First-principles data

* amorphous SiO2 with 4.1 OH per nm², tetrakis(ethylmethylamido)hafnium adsorbed on a full inhibitor layer of acetic acid (bound by AcOH + OH* → C2H3O2* + H2O; 3.4 per nm²), less one molecule per cell,, 1.45 nm² cell, gas at 10 Pa: transition-state theory on rev-vdW-DF2//r2SCAN+rVV10 (remark: not checked against measurements; one patch of a glass that a learned potential made; the slab has a lower form; with estimated vibrations) log10 of the equilibrium fractional coverage by the intact molecule, ignoring reactions (250 °C) -14.1